When In substituting for Cd (site 3 of 3) in CdHgTe2 [P3m1] (1 in 9) is calculated with HSE (remark: doubtful: it includes the strain energy of another functional's geometry), the substitution energy E_sub is 1.0 eV.